Calculated properties

| Crystal | Space group | Case | Theory | Remark | Result |
|---|---|---|---|---|---|
| C dangling bond back-bonded to three Si atoms near the interface of SiO$_{2}$ on the polar (0001) and (000-1) faces of 4H-SiC | - | 0.8 Å into the 4H-SiC from interface 2, the C face, (000-1), of 4H-SiC against SiO2, total charge +1, reaction: C-H + H in a bond of the channel → bare C + H2 | r²SCAN + harmonic transition-state theory | one path at one site in one model; an end point may not be fully relaxed; more than one step, with one saddle converged; only H's modes are counted; no tunnelling; the same calculation in HSE06 missed its lab check | deuterium kinetic isotope effect (k$_{H}$/k$_{D}$) for the backward reaction at 125 °C 1.2; deuterium kinetic isotope effect (k$_{H}$/k$_{D}$) for the backward reaction at 400 °C 1.4 |
| single Cu adatom at a close-packed step on Cu(100) with Sn in every other edge site | - | - | PBEsol | the adatom is metastable, as it's lower once it enters or rearranges the surface; the added element's arrangement is assumed | energy at the lower step edge relative to the terrace -0.416 eV |
| α-cristobalite SiO2(101) with 4.9 single silanols per nm² | - | reaction O-SiH3* + N2H4 → O-SiH2(NHNH2)* + H2 (co-reactant's ligand exchange; following O-H* + SiH3(NiPr2) → O-SiH3* + HNiPr2; the grafted Si is bonded to one O of the surface), 1.63 nm² cell | rev-vdW-DF2//r²SCAN+rVV10 | not checked against measurements | pre-reaction adsorption energy, negative when bound -0.92 eV; overall reaction energy, from separated reactants to separated products -0.89 eV; reaction energy at the most stable site found, from separated reactants to separated products -1.05 eV; energy change from separated reactants to products still adsorbed on the surface -0.95 eV; desorption energy of the gaseous product 0.06 eV |
| gas-phase dissociation TiCp(OMe) → TiCp + OCH3 | - | - | PBE0-D3(BJ)//ωB97X-D3(BJ) | not checked against measurements; a ground state's spin is unsure | energy required to break the bond at T = 0 K 4.83 eV |
| SiH$_{4}$/anatase TiO$_{2}$(001) adsorption system with a bare substrate | - | coverage 0.78 per nm², reacted: split into SiH3 (on O) and H (on Ti), 1 Si-H bond opened | r²SCAN+rVV10 | not checked against measurements; the real surface's reconstruction is left out; other products may be lower | adsorption energy with surface reaction, referenced to the gas-phase molecule (exothermic negative) -1.44 eV |
| process e⁻ + MnH(CO)$_{2}$ → MnH(CO)⁻ + CO (DEA, gas phase) | - | - | ωB97M-V//ωB97X-D3(BJ) | not checked against measurements; a ground state's spin is unsure; spin-contaminated | thermochemical onset at 0 K -0.15 eV |
| Hf$_{2}$Pd$_{2}$In | P4/mbm | at the r2SCAN equilibrium geometry | LAK + Boltzmann transport with a constant mean free path | the same calculation in r2SCAN missed its lab check; so anisotropic that a polycrystal's value can lie far from the mean | initial slope dρ_H/dB of the ordinary Hall resistivity for B ∥ a at 295 K (negative if electron-like) 0.049 ×10⁻¹⁰ m³/C; low-field ordinary Hall coefficient R$_{H}$ at 295 K for B ∥ c 4.41 ×10⁻¹⁰ m³/C; direction-averaged ordinary low-field Hall coefficient R$_{H}$ at 295 K (negative for electrons) 1.50 ×10⁻¹⁰ m³/C |
| HZO | Pc | Zn$_{\mathrm{Hf}}$ center, ordered alloy, lowest-energy configuration for each charge state | r2SCAN | not checked against measurements | relaxation volume ΔV$_{rel}$ of the -2 charge state, Fermi energy at the valence band edge 2.9 Å^3; relaxation volume ΔV$_{rel}$ of the -2 charge state, Fermi energy at the conduction band edge -1.2 Å^3; strain derivative of the defect formation energy, dE_f/dε, for biaxial tension in the (001) plane, q = -2, E$_{F}$ at the VBM -23 meV/%; strain derivative of the defect formation energy under uniaxial tension along [100], charge state -2, Fermi level at the VBM 28 meV/% |
| bare W(100) | - | one impact of a neutral 25 eV He atom, incident along the normal, on a line that passes 0.81 Å from W at the top and 1.67 Å from W 1.5 Å below the top, slab at 0 K | r²SCAN molecular dynamics | one trajectory, not a mean | total kinetic energy of the atoms remaining at the end of the 175 fs trajectory 2.50 eV; potential-energy increase ΔE$_{p}$ in the final frame, at 175 fs 4.74 eV; accumulated damping loss E$_{damp}$ to the surrounding solid at the last time step (t = 175 fs) 0.97 eV |
| AB-type thermal ALD of TiAl (A = TiF$_{4}$, B = AlH(CH$_{3}$)$_{2}$) on the Al-terminated γ-TiAl(110) surface | - | doses: 10 Pa for 2 s then 100 Pa for 10 s, with 5 s purges | a mean-field microkinetic model on RPBE//rev-vdW-DF2 (worse than guessing on published processes) | this model missed its lab check; some by-products' volatility is assumed; saturation is unsure, as dense layers rebuild the surface; no growth of TiAl, with solid TiH2 favoured; that may be false, as this functional puts deposition too far uphill; not yet steady | net Al gain per ALD cycle at a substrate temperature of 100 °C 0.018 atoms/nm²; net Ti gain per ALD cycle at a substrate temperature of 100 °C 0.024 atoms/nm² |
| glassy InGaZnO$_{4}$ | - | O atom (bonded to 2 In, 1 Ga and 1 Zn; 3.17 Å from the defect) at an O vacancy holding one H (charge -1; as H on metal; the missing O was bonded to 1 In, 1 Ga and 1 Zn; nearest metals In at 1.9 Å, Ga at 2.1 Å, Zn at 2.1 Å, Ga at 2.8 Å and Ga at 3.2 Å) | HSE06 on r²SCAN geometries | such values missed their lab check; a learned potential made the glass; it may ionize in a larger cell; metals trap two of the electrons, and in HSE06 such forms are almost never as stable as charge +1 | ¹⁷O QCC (C_Q) -2.06 MHz |
| gaseous W(C2H4)(CO)5 | - | name: pentacarbonyl(ethylene)tungsten | PBE0-D3(BJ)//ωB97X-D3(BJ) | not checked against measurements; the ion is at best metastable | adiabatic EA 0.56 eV; vertical detachment energy (VDE) of the anion 1.15 eV |
| gaseous NbCl3 | - | at 10 Pa with 100 Pa N$_{2}$ as the bath gas | unimolecular rate theory on CCSD(T)//PBE0-D3(BJ) | the same calculation in ωB97M-V missed its lab check on main-group rates | log10 of the upper limit to the total single-step unimolecular decomposition rate in s⁻¹ at 100 °C -42.6; log10 of the upper limit to the total single-step unimolecular decomposition rate in s⁻¹ at 200 °C -30.9; log10 of the upper limit to the total single-step unimolecular decomposition rate in s⁻¹ at 300 °C -23.3; log10 of the upper limit to the total single-step unimolecular decomposition rate in s⁻¹ at 400 °C -18.1 |
| CH$_{3}$C(CH$_{3}$)NCCH adsorbed on the Co/Si termination of CoSi(100) | - | - | rev-vdW-DF2 | - | change in zero-point energy upon adsorption 0.08 eV; net Bader charge of the adsorbate -1.72 e; Δφ on adsorption at 1.17 nm² per adsorbate -1.05 eV; highest harmonic vibrational frequency of the adsorbate 3032 cm^-1 |
| 4H-silicon carbide | - | N$_{\mathrm{i}}$ center, μ$_{tot}$(q = 0) = 1 μB, μ$_{tot}$(q = -1) = 0 μB, q = 0 in a metastable atomic configuration | r2SCAN | this method missed its lab check | (-/0) CTL above the VBM 1.46 eV; (-/0) CTL below the CBM 1.14 eV |
| Pca2₁ Hf$_{0.5}$Zr$_{0.5}$O$_{2}$ with 18.8% Ga on cation sites, compensated by vacancies on 4.69% of O sites | - | zero pressure, one Hf$_{13}$Zr$_{13}$Ga$_{6}$O$_{61}$ SQS | r²SCAN+rVV10 | - | density (ρ) 7.701 g cm⁻³; effective polar phonon frequency ω$_{eff}$ 296 cm^-1 |